Simulation summary

DFT (r2SCAN) run on BaLaSn (I4/mmm) finished: real dielectric function ε_1(633 nm) = 6.1, ε″(633 nm) = 12
r2SCAN+rVV10 run on Ag2MnSnTe4 (Pmn21) finished: Ag 4d electron count per atom (filled states) = 9.9, normalized first moment of the occupied Ag 4d projected density of states about the VBM = -3.95 eV, Mn 3d electron count per atom (filled states) = 5.4, normalized first moment of the occupied Mn 3d projected density of states about the VBM = -3.39 eV, Sn 5s electron count per atom (filled states) = 1.4, normalized first moment of the occupied Sn 5s projected density of states about the VBM = -8.27 eV